Calculated properties

Calculations on an O atom (bonded to 3 Ga; 2.75 Å from the defect) (the lower in coupling of 2 such) at interstitial H (charge -1; as H on metal; nearest metals Ga at 1.7 Å, Zn at 1.8 Å, Ga at 2.8 Å, Ga at 3.0 Å and Ga at 3.1 Å) in amorphous phase of In-Ga-Zn-O with 1:4:1 cation stoichiometry with DFT (r2SCAN) (remark: such values missed their lab check; a learned potential made the glass; usually not the lowest form at this charge) yield a ¹⁷O quadrupole coupling constant (C_Q) of -5.95 MHz and an EFG asymmetry parameter η of 0.76.
With LAK on r²SCAN geometries, we obtain for an O atom (bonded to 2 Ga and 1 Zn; 3.42 Å from the defect) at interstitial H (charge -1; as H on metal; nearest metals Ga at 1.5 Å, Zn at 2.8 Å, Zn at 2.9 Å, Ga at 3.1 Å and Ga at 3.2 Å) in Ga-Zn-O in the amorphous phase (Ga:Zn at. ratio 1:1) (remark: such values missed their lab check; a learned potential made the glass; usually not the lowest form at this charge) a ¹⁷O quadrupole coupling constant (C_Q) of 5.79 MHz.
Calculations on an O atom (bonded to 2 In and 1 Ga; to 2 In and 2 Ga without the defect; 2.43 Å from the defect) at interstitial H (charge -1; as H on metal; nearest metals In at 1.7 Å, In at 2.1 Å, In at 2.9 Å, Ga at 3.0 Å and In at 3.6 Å) in In-Ga-O in the amorphous phase (In:Ga at. ratio 3:1) with HSE06 on r²SCAN geometries (remark: such values missed their lab check; a learned potential made the glass; usually not the lowest form at this charge; includes a lasting rearrangement of the glass) yield a ¹⁷O quadrupole coupling constant (C_Q) of 4.50 MHz.
Calculations on an O atom (bonded to 1 In and 2 Ga; 3.48 Å from the defect) at an O vacancy (charge +2; the missing O was bonded to 2 In and 1 Ga; nearest metals Ga at 2.0 Å, In at 2.1 Å, In at 2.5 Å, In at 3.0 Å and In at 3.2 Å) in amorphous In-Ga oxide (In:Ga = 1:2) with DFT (r2SCAN) (remark: such values missed their lab check; a learned potential made the glass) yield a ¹⁷O quadrupole coupling constant (C_Q) of 6.22 MHz and an EFG asymmetry parameter η of 0.27.
With DFT (r2SCAN), we obtain for an O atom (bonded to 4 Zn at 1.87 to 2.10 Å) in amorphous In-Ga-Zn oxide (In:Ga:Zn = 1:3:6) (defect-free, quenched sample 8) (remark: such values missed their lab check; a learned potential made the glass; the sign means little, as η is near 1) a ¹⁷O quadrupole coupling constant (C_Q) of -2.39 MHz and an EFG asymmetry parameter η of 0.92.
With LAK on r²SCAN geometries, we obtain for an O atom (bonded to 1 In and 3 Zn; 3.09 Å from the defect) at interstitial H (charge +1; as a hydroxyl; nearest metals Zn at 2.4 Å, Zn at 2.4 Å, Zn at 2.6 Å, In at 2.6 Å and In at 2.9 Å) in In-Zn-O in the amorphous phase (In:Zn at. ratio 1:3) (remark: such values missed their lab check; a learned potential made the glass; the sign means little, as η is near 1) a ¹⁷O quadrupole coupling constant (C_Q) of 1.45 MHz.
With HSE06 on r²SCAN geometries, we obtain for an O atom (bonded to 2 Ga and 1 Zn; 2.62 Å from the defect) at interstitial H (charge -1; as H on metal; nearest metals Zn at 1.7 Å, Ga at 1.7 Å, Ga at 2.7 Å, Zn at 2.8 Å and Zn at 3.1 Å) in Ga-Zn-O in the amorphous phase (Ga:Zn at. ratio 1:2) (remark: such values missed their lab check; a learned potential made the glass; usually not the lowest form at this charge) a ¹⁷O quadrupole coupling constant (C_Q) of 5.88 MHz.
With HSE06 on r²SCAN geometries, we obtain for an O atom (bonded to 1 In and 2 Ga; to 1 In and 3 Ga without the defect; 3.65 Å from the defect) at interstitial H (charge -1; as a hydroxyl; nearest metals Ga at 2.3 Å, Zn at 2.5 Å, In at 2.6 Å, Ga at 3.1 Å and In at 3.1 Å) in amorphous phase of In-Ga-Zn-O with 2:3:1 cation stoichiometry (remark: such values missed their lab check; a learned potential made the glass; metals trap two of the electrons, and in HSE06 such forms are almost never as stable as charge +1; includes a lasting rearrangement of the glass) a ¹⁷O quadrupole coupling constant (C_Q) of 5.97 MHz.
Calculations on an O atom (bonded to 2 In and 2 Zn; 2.81 Å from the defect) at an O vacancy holding one H (charge -1; as H on metal; the missing O was bonded to 2 In and 2 Zn; nearest metals Zn at 2.1 Å, Zn at 2.2 Å, In at 2.5 Å, In at 2.5 Å and In at 3.2 Å) in amorphous In-Zn oxide (In:Zn = 2:1) with HSE06 on r²SCAN geometries (remark: such values missed their lab check; a learned potential made the glass; the structure isn't a minimum in HSE06; it may ionize in a larger cell; metals trap two of the electrons, and in HSE06 such forms are almost never as stable as charge +1; includes a lasting rearrangement of the glass) yield a ¹⁷O quadrupole coupling constant (C_Q) of 1.39 MHz.
With LAK on r²SCAN geometries, we obtain for an O atom (bonded to 3 Ga; 3.73 Å from the defect) at an O vacancy holding two H (charge 0; as two H on metals; the missing O was bonded to 3 Ga; nearest metals Ga at 2.0 Å, Ga at 2.1 Å, Ga at 2.5 Å, Ga at 3.4 Å and In at 3.5 Å) in In-Ga-O in the amorphous phase (In:Ga at. ratio 1:5) (remark: such values missed their lab check; a learned potential made the glass) a ¹⁷O quadrupole coupling constant (C_Q) of 5.48 MHz.
With LAK on r²SCAN geometries, we obtain for an O atom (bonded to 1 In, 1 Ga and 1 Zn; 2.81 Å from the defect) at an O vacancy holding one H (charge -1; as H on metal; the missing O was bonded to 2 In and 2 Zn; nearest metals Zn at 1.7 Å, In at 1.9 Å, Zn at 2.2 Å, In at 2.4 Å and Zn at 3.3 Å) in amorphous phase of In-Ga-Zn-O with 3:1:1 cation stoichiometry (remark: such values missed their lab check; a learned potential made the glass; it may ionize in a larger cell; metals trap two of the electrons, and in HSE06 such forms are almost never as stable as charge +1; the sign means little, as η is near 1) a ¹⁷O quadrupole coupling constant (C_Q) of 2.80 MHz.
With LAK on r²SCAN geometries, we obtain for an O atom (bonded to 1 In and 2 Ga; 2.75 Å from the defect) at an O vacancy holding one H (charge +1; as H on metal; the missing O was bonded to 2 In and 1 Ga; nearest metals Ga at 1.7 Å, In at 2.2 Å, In at 2.3 Å, In at 3.6 Å and In at 3.7 Å) in In-Ga-O in the amorphous phase (In:Ga at. ratio 1:1) (remark: such values missed their lab check; a learned potential made the glass) a ¹⁷O quadrupole coupling constant (C_Q) of 5.60 MHz.
With DFT (r2SCAN), we obtain for an O atom (bonded to 2 In and 1 Zn at 1.90 to 2.10 Å) in amorphous phase of In-Ga-Zn-O with 3:2:1 cation stoichiometry (no defects, quench #6) (remark: such values missed their lab check; a learned potential made the glass) a ¹⁷O quadrupole coupling constant (C_Q) of 4.47 MHz and an EFG asymmetry parameter η of 0.78.
Calculations on an O atom (bonded to 3 Ga; 2.73 Å from the defect) at an O vacancy (charge 0; the missing O was bonded to 3 Ga; nearest metals Ga at 1.4 Å, Ga at 1.5 Å, Ga at 2.3 Å, Ga at 3.3 Å and Ga at 3.3 Å) in amorphous-phase Ga₂O₃ with DFT (r2SCAN) (remark: such values missed their lab check; a learned potential made the glass) yield a ¹⁷O quadrupole coupling constant (C_Q) of 6.38 MHz and an EFG asymmetry parameter η of 0.10.
Calculations on an O atom (bonded to 2 In and 2 Zn at 1.93 to 2.49 Å) in In-Zn-O in the amorphous phase (In:Zn at. ratio 5:1) (no defects, quench #7) with DFT (r2SCAN) (remark: such values missed their lab check; a learned potential made the glass) yield a ¹⁷O quadrupole coupling constant (C_Q) of -2.90 MHz and an EFG asymmetry parameter η of 0.64.
With DFT (r2SCAN), we obtain for an O atom (bonded to 2 In and 2 Ga; 3.51 Å from the defect) at an O vacancy holding two H (charge +2; as one H on metal and a hydroxyl; the missing O was bonded to 1 In and 2 Ga; nearest metals Ga at 1.8 Å, Ga at 2.0 Å, In at 2.6 Å, In at 3.3 Å and In at 3.3 Å) in In-Ga-O in the amorphous phase (In:Ga at. ratio 2:1) (remark: such values missed their lab check; a learned potential made the glass; includes a lasting rearrangement of the glass) a ¹⁷O quadrupole coupling constant (C_Q) of 2.17 MHz and an EFG asymmetry parameter η of 0.53.
With LAK on r²SCAN geometries, we obtain for an O atom (bonded to 1 In and 2 Ga; to 1 In, 2 Ga and 1 Zn without the defect; 3.12 Å from the defect) at an O vacancy (charge +2; the missing O was bonded to 1 In, 1 Ga and 2 Zn; nearest metals Zn at 1.9 Å, Ga at 2.2 Å, In at 2.6 Å, Zn at 2.7 Å and Zn at 3.0 Å) in low-density a-InGaZnO₄ (ρ = 4.75 g/cm³) (remark: such values missed their lab check; a learned potential made the glass; includes a lasting rearrangement of the glass; the sign means little, as η is near 1) a ¹⁷O quadrupole coupling constant (C_Q) of -3.58 MHz.
With LAK on r²SCAN geometries, we obtain for an O atom (bonded to 2 Ga and 1 Zn; 3.19 Å from the defect) at an O vacancy (charge +2; the missing O was bonded to 2 Ga and 1 Zn; nearest metals Ga at 1.9 Å, Zn at 2.3 Å, Ga at 2.6 Å, Zn at 3.2 Å and Zn at 3.2 Å) in amorphous phase of In-Ga-Zn-O with 1:2:1 cation stoichiometry (remark: such values missed their lab check; a learned potential made the glass) a ¹⁷O quadrupole coupling constant (C_Q) of 5.34 MHz.
Calculations on an O atom (bonded to 2 In and 1 Ga at 1.80 to 2.10 Å) in amorphous In-Ga-Zn oxide (In:Ga:Zn = 10:1:1) (defect-free, quenched sample 6) with DFT (r2SCAN) (remark: such values missed their lab check; a learned potential made the glass) yield a ¹⁷O quadrupole coupling constant (C_Q) of 5.26 MHz and an EFG asymmetry parameter η of 0.44.
Calculations on an O atom (bonded to 2 Ga and 1 Zn; 3.66 Å from the defect) at an O vacancy holding two H (charge +2; as one H on metal and a hydroxyl; the missing O was bonded to 2 Ga and 2 Zn; nearest metals Zn at 1.5 Å, Ga at 1.9 Å, Zn at 2.2 Å, Ga at 2.3 Å and Ga at 3.3 Å) in amorphous phase of In-Ga-Zn-O with 1:3:2 cation stoichiometry with HSE06 on r²SCAN geometries (remark: such values missed their lab check; a learned potential made the glass) yield a ¹⁷O quadrupole coupling constant (C_Q) of 4.70 MHz.
With DFT (r2SCAN), we obtain for an O atom (bonded to 2 In and 2 Zn at 1.95 to 2.61 Å) in In-Zn-O in the amorphous phase (In:Zn at. ratio 1:2) (no defects, quench #6) (remark: such values missed their lab check; a learned potential made the glass) a ¹⁷O quadrupole coupling constant (C_Q) of 1.68 MHz and an EFG asymmetry parameter η of 0.47.
With DFT (r2SCAN), we obtain for an O atom (bonded to 1 In, 1 Ga and 2 Zn; to 1 Ga and 2 Zn without the defect; 3.77 Å from the defect) at an O vacancy holding two H (charge +2; as one H on metal and a hydroxyl; the missing O was bonded to 1 In, 1 Ga and 1 Zn; nearest metals Ga at 1.7 Å, In at 2.3 Å, Zn at 2.4 Å, In at 3.3 Å and Zn at 3.4 Å) in amorphous In-Ga-Zn oxide (In:Ga:Zn = 2:1:2) (remark: such values missed their lab check; a learned potential made the glass) a ¹⁷O quadrupole coupling constant (C_Q) of 1.53 MHz and an EFG asymmetry parameter η of 0.58.
With LAK on r²SCAN geometries, we obtain for an O atom (bonded to 1 In, 1 Ga and 1 Zn; 3.25 Å from the defect) at an O vacancy holding one H (charge +1; as H on metal; the missing O was bonded to 2 In, 1 Ga and 1 Zn; nearest metals Ga at 1.6 Å, Zn at 2.1 Å, In at 2.4 Å, In at 2.5 Å and Ga at 3.2 Å) in amorphous In-Ga-Zn oxide (In:Ga:Zn = 4:1:1) (remark: such values missed their lab check; a learned potential made the glass) a ¹⁷O quadrupole coupling constant (C_Q) of 4.85 MHz.
Calculations on an O atom (bonded to 3 Ga; 1.55 Å from the defect) at an O vacancy with two H 3.4 and 5.8 Å away (charge +2; as one H on metal and a hydroxyl; the missing O was bonded to 2 Ga and 1 Zn; the metals nearest to the vacant site are Ga at 1.7 Å, Ga at 2.0 Å, Zn at 2.2 Å, Ga at 3.3 Å and Zn at 3.4 Å) in amorphous Ga-Zn oxide (Ga:Zn = 2:1) with DFT (r2SCAN) (remark: such values missed their lab check; a learned potential made the glass; includes a lasting rearrangement of the glass) yield a ¹⁷O quadrupole coupling constant (C_Q) of 6.77 MHz and an EFG asymmetry parameter η of 0.02.